Simulation summary

aqueous cleavage of the Si-As bond of SiH2(OH)-AsH2 (a cluster model of arsenic-doped silicon) by acid hydrolysis with H3O⁺, 3 additional explicit H₂O, etchant at 1 mol L⁻¹, associative reaction path / DLPNO-CCSD(T)/CBS//B3LYP-D4 plus ωB97M-V/SMD solvation (remark: this method missed its lab check; no saddle was found, so a constrained structure stands in for it; in ωB97M-V/SMD it lies below a neighboring minimum, so is no barrier from that side; probably too high, as the hydronium must stay beside the bond) / Gibbs energy of the Si–O bond-forming transition state (TS2) at 25 °C measured from the reactants at infinite separation: 66.8 kJ/mol
cleavage of the SiHF-Si back bond (the Si-Si bond) by aqueous HF2⁻ and NH4⁺ on an edge of a ten-atom Si cluster capped with H, representing a Si(100) face, 3 additional explicit water molecules, 1 M preassociated etchant, associative pathway / r²SCAN-D4/SMD//B3LYP-D4 (remark: this method missed its lab check; no saddle was found, so a constrained structure stands in for it) / relative Gibbs energy of TS2 (Si-Si cleavage, 25 °C, separated reactants = 0): 58.5 kJ/mol
the aqueous cleavage of the Si-Br bond of SiH(SiH3)2-Br (a cluster model of silicon after a halogen's etch) by F⁻, 3 further explicit waters, etchant at 1 mol/L, associative path / LC-ωPBE-D3(BJ)/SMD//B3LYP-D4 (remark: this method missed its lab check; no saddle was found, so a constrained structure stands in for it) / ΔG of TS2 vs. separated reactants (Si–Br cleavage, 25 °C): -30.4 kJ/mol
cleavage of the Al-O bond in Al(OH)2(H2O)-OSi(OH)3 (a model cluster for Al silicate) by aqueous HF, pathway with the entering group first bound to the metal, at 1 M etchant with 3 more explicit waters / r²SCAN-D4/SMD//B3LYP-D4 (remark: this method missed its lab check; includes the metal's uptake of water; the metal may hold too few waters; forms with a further bridge, which can be much lower, were left out) / free energy of the hydrogen-transfer transition state TS2 with respect to the isolated reactants at 25 °C: -34.1 kJ/mol
the aqueous cleavage of the Ge-N bond of GeF3-NH2 (a cluster model of the oxidised surface of a nitride of Ge) by OH⁻, 3 further explicit waters, etchant at 1 mol/L, associative path / LC-ωPBE-D3(BJ)/SMD//B3LYP-D4 (remark: this method missed its lab check; in ωB97M-V/SMD it lies below a neighboring minimum, so is no barrier from that side) / Gibbs energy of the Ge–O bond-forming transition state (TS2) at 25 °C measured from the reactants at infinite separation: -59.7 kJ/mol
cleavage of the Si–Ge bond by aqueous OH⁻ in the Si(GeH3)(SiH3)(OH)-GeH3 cluster model of SiGe, 3 additional explicit H₂O, etchant at 1 mol L⁻¹, associative reaction path / ωB97M-V/SMD//B3LYP-D4 (remark: this method missed its lab check; no saddle was found, so a constrained structure stands in for it) / ΔG of TS2 vs. separated reactants (Si–Ge cleavage, 25 °C): 4.1 kJ/mol
breaking of the Si–N bond by two molecules of aqueous HF in a Si(NHSiH3)F2-NHSiH3 cluster representing silicon nitride, 3 additional explicit water molecules, 1 M preassociated etchant, associative pathway / r²SCAN-D4/SMD//B3LYP-D4 (remark: this method missed its lab check; in ωB97M-V/SMD it lies below a neighboring minimum, so is no barrier from that side) / free energy of the hydrogen-transfer transition state TS2 with respect to the isolated reactants at 25 °C: 3.1 kJ/mol / Gibbs energy ΔG of transition state 3 (hydrogen transfer step) with respect to infinitely separated reactants at 25 °C: 2.1 kJ/mol / G(TS4) − G(separated reactants) for Si–O bond formation at 25 °C: 10.9 kJ/mol
Si–Si bond rupture in aqueous medium with OH⁻ as the etching species (silicon represented by the cluster Si(OH)3–SiH(SiH3)2), 3 additional explicit H₂O, etchant at 1 mol L⁻¹, associative reaction path / LC-ωPBE-D3(BJ)/SMD//B3LYP-D4 (remark: this method missed its lab check; in ωB97M-V/SMD it lies below a neighboring minimum, so is no barrier from that side) / relative Gibbs energy of TS2 (Si-Si cleavage, 25 °C, separated reactants = 0): 25.9 kJ/mol
breaking of the silicon-oxygen (Si-O) bond of Si(CF3)(OH)2-OSiH3, a cluster model of a low-k film or a silane monolayer, by H3PO4 in water, 3 additional explicit H₂O, etchant at 1 mol L⁻¹, associative reaction path / ωB97M-V/SMD//B3LYP-D4 (remark: this method missed its lab check; in ωB97M-V/SMD it lies below a neighboring minimum, so is no barrier from that side) / free energy of the hydrogen-transfer transition state TS2 with respect to the isolated reactants at 25 °C: 37.0 kJ/mol